First-principles data

| crystal | system | functional | result |
|---|---|---|---|
| gas-phase reaction MoO2(acac)2 + C6H5OH → MoO(OC6H5)(acac)2(OH) | second reactant: a molecular model of a phenolic hydroxyl; surface modeled: an oxidised carbon mask, or a resist; acac: acetylacetonate | ωB97X-D3(BJ) | Hirshfeld charge on the Mo in the first reactant 0.93 e; H-O distance (reacting bond in the second reactant) 0.96 Å; H-O Mayer bond order (reacting bond in the second reactant) 0.96 |
| formation of MoH(CH$_2$CHCHCH$_2$)$_2$(OH) from Mo(CH$_2$CHCHCH$_2$)$_2$ and H$_2$O by gas-phase oxidative addition | - | ωB97X-D3(BJ) | Hirshfeld charge on the Mo in the first reactant 0.45 e; O-H distance (reacting bond in the second reactant) 0.96 Å; O-H Mayer bond order (reacting bond in the second reactant) 1.00; Hirshfeld charge on the O in the second reactant -0.33 e |